Simulation summary

formula  space group  theory  interstitial electron count per f.u.
orthorhombic Mg14HfCu  Amm2  r²SCAN  1.28
tetragonal Zr5H8  I4/m  r²SCAN  0.30